DFT results

We ran DFT-r2SCAN on Hf diffusion by exchange with a vacancy in W in Pm-3n (replacing tungsten, with a tungsten-site vacancy as its partner) and found that its QTAIM (Bader) net atomic charge of Hf at the saddle point is 1.21 e, its Hf magnetic moment at the saddle point is 0 Bohr magnetons, its transition-state relaxation volume is -1.6 Å^3 and its closest Hf-W contact in the saddle-point configuration is 2.58 Å.

We ran DFT-r2SCAN on Hf(W) in WN in Pm-3m and found that its partial charge on hafnium from Bader analysis is 1.95 e, its local magnetic moment on Hf is 0 Bohr magnetons, its V_rel is 4.2 Å^3 and its nearest Hf–N separation is 2.13 Å.

When a surface Hf atom (bonded to 5 O and N, and to O of the adsorbate; 1.1 Å below the adsorbate-free surface's top heavy atom) beside intact adsorbed O3 on aminated monoclinic HfO2(001) (bridging NH2: 3.8 nm⁻², bridging OH: 3.8 nm⁻²) (adsorbed at a surface density of 0.95 × 10¹⁴ per cm²) is calculated with r2SCAN on r2SCAN+rVV10 geometries (remark: the surface is metastable, as it has a lower form; at best metastable, as a reacted form is lower; a bond of the surface opens), the ground-state Bader charge of Hf is 2.60 e and the Bader charge of Hf with the core hole (hole charge included) is 2.72 e.